Calculated properties

[r²SCANh] LiTa3O8 [C2/c]: theoretical bandgap energy = 4.79 eV
[evGW0] CaO₂ [I4/mmm, No. 139]: theoretical bandgap energy = 6.89 eV
[HSE] chalcopyrite LiInTe2 [I-42d]: theoretical bandgap energy = 2.26 eV; vs observed: band gap 1.46 eV (chalcopyrite)
[DD-r²SCANH with spin-orbit coupling] monoclinic InVO₄ [C2/m, No. 12]: theoretical bandgap energy = 5.69 eV
[r²SCAN+rVV10] Cd4ZnS5 [Cmc21]: theoretical bandgap energy = 1.77 eV
[r²SCANh] BaW₂O₆ [Cmcm, No. 63]: theoretical bandgap energy = 0.00 eV
[HSE] Mg₅CdS₆ [C2/m, No. 12]: theoretical bandgap energy = 3.07 eV
[DD-r²SCANH with spin-orbit coupling] calcite-type GaBO₃ [R3̄c, No. 167]: theoretical bandgap energy = 7.92 eV